Simulation summary

Formula & Theory & Remark & Maximum possible log10 k∞ at 200 °C, k∞ in s⁻¹ & Maximum possible log10 k∞ at 300 °C, k∞ in s⁻¹ & Maximum possible log10 k∞ at 400 °C, k∞ in s⁻¹ \\
\hline
gas-phase reaction TiCl3(NMe2) → TiCl3 + NMe2 & a collision-limit estimate on ωB97M(2)//PBE0-D3(BJ) & not checked against measurements & -15.7 & -9.7 & -5.4 \\